Simulation summary

| Crystal | Symmetry | System | Theory | Remark | Surface energy [J/m2] |
|---|---|---|---|---|---|
| SnTe2 (tin ditelluride) | #164 | (0001) facet, 11.4 Å thick | PET-OMat-S (machine-learned potential) | - | 0.1 |
| Ge2MgSrZn(100) surface | #119 | 4.4 Å thick | SG4 | doubtful: it includes the strain energy of another functional's geometry | 0.9 |
| NiRu3Y4(100) surface | #139 | 11.9 Å thick | DFT-PBEsol | - | 1.6 |
| InMgNi(100) surface | #62 | 12.8 Å thick | DFT-PBEsol | - | 1.2 |
| PdTa2(100) surface | #69 | 12.7 Å thick | DFT-HSE06 | doubtful: it includes the strain energy of another functional's geometry | 2.7 |
| Au2CuSn4 | C2/m | (001) surface, 11.7 Å film | PET-OMAD-S (machine-learned potential) | - | 0.5 |
| RuGeSi | P4/nmm | (001) surface, 16.1 Å film | PET-MAD-S 1.6 (machine-learned potential) | - | 1.0 |
| CaIn2LaRh4(11-20) surface | #187 | 9.1 Å thick | DFT-r2SCAN | - | 1.1 |